Calculated properties

DFT-HSE06 predicts that the point defect Au_i in 4H-SiC (4H polytype, charge +2, spin 1/2, about Cs symmetry, nucleus: C with 4 Si at 1.88 to 1.89 Å, 2.86 Å from the atom with the most spin) has a ¹³C hyperfine tensor eigenvalue with the smallest absolute value of 9.15 MHz, a principal ¹³C hyperfine coupling constant of intermediate magnitude of 9.35 MHz, a principal ¹³C hyperfine coupling constant of largest magnitude of 21.1 MHz and a core polarisation term of the ¹³C isotropic HFCC of -4.07 MHz.